crystal  case  theory  remark  ²H NMR quadrupolar coupling parameter C_Q [MHz]  η (EFG)
a-InGaO (In:Ga = 3:1)  H atom (of a hydroxyl; nearest O at 0.995 and 1.54 Å; its O has Ga at 1.91 Å (which has 4 O), In at 2.23 Å (6 O)) at interstitial H (charge -1; as a hydroxyl; nearest metals Ga at 2.3 Å, In at 2.7 Å, In at 2.8 Å, In at 2.9 Å and In at 3.1 Å)  HSE06 on r2SCAN geometries  such values missed their lab check, which had only other elements; a learned potential made the glass; metals trap two of the electrons, and in HSE06 such forms are almost never as stable as charge +1; includes a lasting rearrangement of the glass  0.200  0.03
amorphous InGaZnO_x (In/Ga/Zn molar ratio 1/1/2)  H atom (of a hydroxyl; nearest O at 0.989 and 1.68 Å; its O has Zn at 1.99 Å (which has 4 O), Zn at 2.14 Å (5 O), In at 2.26 Å (5 O)) at interstitial H (charge -1; as a hydroxyl; nearest metals Zn at 2.5 Å, Zn at 2.6 Å, Zn at 2.6 Å, Zn at 2.6 Å and In at 2.7 Å)  HSE06 on r2SCAN geometries  such values missed their lab check, which had only other elements; a learned potential made the glass; it may ionize in a larger cell; metals trap two of the electrons, and in HSE06 such forms are almost never as stable as charge +1; includes a lasting rearrangement of the glass  0.216  0.04
amorphous InGaZnO_x (In/Ga/Zn molar ratio 3/1/1)  H atom (of a hydroxyl; nearest O at 0.975 and 1.89 Å; its O has Zn at 1.97 Å (which has 4 O), In at 2.17 Å (6 O), In at 2.60 Å (6 O)) at interstitial H (charge -1; as a hydroxyl; nearest metals Zn at 2.4 Å, In at 2.6 Å, Ga at 2.6 Å, In at 2.7 Å and In at 2.9 Å)  LAK on r2SCAN geometries  such values missed their lab check, which had only other elements; a learned potential made the glass; metals trap two of the electrons, and in HSE06 such forms are almost never as stable as charge +1; includes a lasting rearrangement of the glass  0.260  0.04
amorphous In-Zn oxide (In:Zn = 1:3)  H atom (neighbours Zn at 1.69 Å (which has 3 O), Zn at 1.81 Å (4 O); nearest O at 2.52 and 2.56 Å) at an O vacancy holding two H (charge 0; as two H on metals; the missing O was bonded to 1 In and 3 Zn; nearest metals In at 2.0 Å, Zn at 2.1 Å, Zn at 2.1 Å, Zn at 2.3 Å and In at 3.3 Å)  LAK on r2SCAN geometries  such values missed their lab check, which had only other elements; a learned potential made the glass; the sign means little, as η is near 1  -0.031  0.96
melt-quenched amorphous InGaZnO4 (quench rate 3 K/ps)  H atom (neighbours Ga at 1.52 Å (which has 3 O), Zn at 2.18 Å (4 O); nearest O at 2.04 and 2.60 Å) at an O vacancy with one H 3.7 Å away (charge -1; as H on metal; the missing O was bonded to 1 In, 1 Ga and 2 Zn; the metals nearest to the vacant site are Ga at 1.2 Å, Ga at 1.7 Å, Ga at 2.8 Å, Zn at 3.0 Å and In at 3.3 Å)  r²SCAN  such values missed their lab check, which had only other elements; a learned potential made the glass; it may ionize in a larger cell; metals trap two of the electrons, and in HSE06 such forms are almost never as stable as charge +1  0.079  0.12
amorphous InGaZnO_x (In/Ga/Zn molar ratio 1/3/6)  H atom (of a hydroxyl; nearest O at 0.984 and 1.87 Å; its O has Ga at 1.92 Å (which has 3 O), Zn at 2.09 Å (4 O), Zn at 2.11 Å (4 O)) at an O vacancy holding two H (charge +2; as one H on metal and a hydroxyl; the missing O was bonded to 1 Ga and 3 Zn; nearest metals Ga at 1.6 Å, Zn at 2.1 Å, Zn at 2.1 Å, Zn at 2.6 Å and In at 3.4 Å)  HSE06 on r2SCAN geometries  such values missed their lab check, which had only other elements; a learned potential made the glass  0.243  0.05
a-InZnO (In:Zn = 1:1)  H atom (neighbours Zn at 1.60 Å (which has 3 O), In at 2.02 Å (4 O), Zn at 2.09 Å (4 O); nearest O at 2.44 and 2.44 Å) at an O vacancy with one H 2.3 Å away (charge -1; as H on metal; the missing O was bonded to 1 In and 3 Zn; the metals nearest to the vacant site are In at 1.5 Å, Zn at 1.7 Å, Zn at 1.9 Å, Zn at 2.4 Å and Zn at 3.4 Å)  r²SCAN  such values missed their lab check, which had only other elements; a learned potential made the glass; it may ionize in a larger cell; metals trap two of the electrons, and in HSE06 such forms are almost never as stable as charge +1  0.070  0.21
amorphous InGaZnO_x (In/Ga/Zn molar ratio 2/3/1)  H atom (of a hydroxyl; nearest O at 0.990 and 1.73 Å; its O has Ga at 1.89 Å (which has 4 O), In at 2.14 Å (4 O)) at an O vacancy holding two H (charge +2; as one H on metal and a hydroxyl; the missing O was bonded to 1 In and 2 Ga; nearest metals Ga at 1.8 Å, In at 2.2 Å, Ga at 2.5 Å, Ga at 3.4 Å and Ga at 3.8 Å)  HSE06 on r2SCAN geometries  such values missed their lab check, which had only other elements; a learned potential made the glass  0.217  0.08
a-GaZnO (Ga:Zn = 1:5)  H atom (neighbours Zn at 1.66 Å (which has 3 O), Zn at 1.68 Å (3 O); nearest O at 2.70 and 2.72 Å) at an O vacancy holding two H (charge 0; as two H on metals; the missing O was bonded to 2 Ga and 1 Zn; nearest metals Ga at 1.8 Å, Zn at 2.0 Å, Ga at 2.8 Å, Zn at 3.2 Å and Zn at 3.3 Å)  HSE06 on r2SCAN geometries  such values missed their lab check, which had only other elements; a learned potential made the glass; includes a lasting rearrangement of the glass  0.059  0.50
a-InZnO (In:Zn = 1:2)  H atom (neighbours Zn at 1.62 Å (which has 3 O), In at 2.12 Å (4 O); nearest O at 2.73 and 2.83 Å) at an O vacancy holding two H (charge 0; as two H on metals; the missing O was bonded to 2 In and 2 Zn; nearest metals Zn at 1.9 Å, In at 2.4 Å, Zn at 2.6 Å, In at 2.8 Å and Zn at 3.0 Å)  r²SCAN  such values missed their lab check, which had only other elements; a learned potential made the glass  0.049  0.51
amorphous In-Ga oxide (In:Ga = 1:5)  H atom (neighbours Ga at 1.67 Å (which has 3 O), In at 1.93 Å (5 O); nearest O at 2.48 and 2.51 Å; H at 1.89 Å) at an O vacancy holding two H (charge 0; as two H on metals; the missing O was bonded to 1 In and 2 Ga; nearest metals Ga at 1.6 Å, Ga at 2.1 Å, In at 2.4 Å, Ga at 3.2 Å and Ga at 3.6 Å)  LAK on r2SCAN geometries  such values missed their lab check, which had only other elements; a learned potential made the glass  0.052  0.86
amorphous InGaZnO_x (In/Ga/Zn molar ratio 4/1/1)  H atom (neighbours Zn at 1.62 Å (which has 3 O), In at 2.14 Å (6 O); nearest O at 2.55 and 2.73 Å) at an O vacancy holding one H (charge -1; as H on metal; the missing O was bonded to 3 In and 1 Zn; nearest metals In at 1.9 Å, Zn at 2.2 Å, In at 2.3 Å, In at 2.5 Å and Ga at 3.2 Å)  LAK on r2SCAN geometries  such values missed their lab check, which had only other elements; a learned potential made the glass; it may ionize in a larger cell; metals trap two of the electrons, and in HSE06 such forms are almost never as stable as charge +1  0.051  0.36